Computed values

We ran GGA-PBEsol on Fe_Ga (q = 0) in Fe2NiGa inverse Heusler alloy (calculated in a cell of 32 atoms) and found that its density of states within about 0.4 eV of the Fermi level is 0.726 states/eV per atom, its spin polarisation near the Fermi level is -29.81 %, its net spin moment of the cell is 42.14 μB and its largest spin moment on one atom is 2.750 μB.